First-principles data

Compound & Case & Theory & m(AsS) within the atomic spheres at t = 15.08 fs [μB] & m(AsS) within the atomic spheres at t = 31.75 fs [μB] & m(AsS) within the atomic spheres at t = 52.81 fs [μB] & m(AsS) within the atomic spheres at t = 78.18 fs [μB] & m(AsS) within the atomic spheres at t = 112.15 fs [μB] & m(AsS) within the atomic spheres at t = 150.37 fs [μB] \\
\hline
GaAs(100)-(2×2), ending in As-S pairs & recoil ejection of AsS from the surface, kick along the outward normal to the group AsS as a whole with ligands that it shared with its neighbours, which has 2 As-Ga and 2 S-Ga bonds to the surface and whose As is outermost, 1.28 nm² cell at 0 K, one trajectory after a recoil of 7.787 eV & r²SCAN molecular dynamics & 0.00 & 0.00 & 0.38 & 0.42 & 0.56 & 0.47 \\